First-principles data

- solid Ni(thd)2(phen), molecular crystal, space group P-1, 2 formula units per primitive cell, an ordered model of a disordered crystal: rev-vdW-DF2 (remark: this method missed its lab check on differences between like compounds; this functional's sublimation energies depend on the pseudopotentials) static sublimation energy without vibrational contributions 187.1 kJ/mol, sublimation enthalpy at 298 K from the static energy with a −2RT correction 182.1 kJ/mol, E_coh (relative to isolated molecules at the in-crystal geometry) 200.3 kJ/mol, ΔE_relax (isolated molecule, crystal geometry → optimized geometry) -13.2 kJ/mol